Simulation summary

r2SCAN+D3(BJ) gives tetragonal Au1 Cu4 Sc5 (101) in P4/mmm (12.7 Å film) a vacuum work function of 3.6 eV.
BLYP gives monoclinic Al8 Mo2 W1 (100) in C2/m (9.0 Å film) a vacuum work function of 3.4 eV.
DFT-HSE06 predicts that cubic Ba1 Pd1 Sn1 (110) in P2₁3 (10.0 Å film) has a vacuum work function of 2.6 eV.
PBEsol+SOC gives the (101) surface of Fe2Ir3Zn in P4/mmm (5.2 Å film) a vacuum work function of 4.8 eV.
DFT-PBEsol predicts that the (110) surface of V4MoPt5 in P4/mmm (5.7 Å film) has a vacuum work function of 4.8 eV.
DFT-r2SCAN gives orthorhombic Ni3 V1 (100) in Pmmn (8.1 Å film) a vacuum work function of 5.0 eV.
DFT-HSE06 predicts that a (100) surface slab of zirconium monosulfide (about 9 Å thick, with Te for the outermost S) has a vacuum work function of 3.8 eV.
vdW-DF-C09 gives the (010) surface of Zr2NiCu in P21/m (8.3 Å film) a vacuum work function of 3.4 eV.
r2SCAN+rVV10 gives tetragonal Au4 Ni1 Y5 (101) in P4/mmm (3.4 Å film) a vacuum work function of 3.6 eV.
DFT-r2SCAN predicts that orthorhombic B4 Ti3 (010) in Immm (8.1 Å film) has a vacuum work function of 4.3 eV.
DFT (LDA) gives hexagonal Mo1 Ni5 (101̄0) in P6̄2m (7.5 Å film) a vacuum work function of 5.0 eV.
DFT-r2SCAN gives the (11-20) surface of BaNiGa2 in R-3m (4.1 Å film) a vacuum work function of 3.0 eV.